First-principles data

We ran RPBE on Au self-diffusion along the Σ11 (113)[1-10] symmetric tilt grain boundary in fcc Au (remark: the same calculation in r2SCAN missed its lab check) and found that its formation energy of the Au vacancy is 0.31 eV and its formation energy of the Au self-interstitial is 1.52 eV.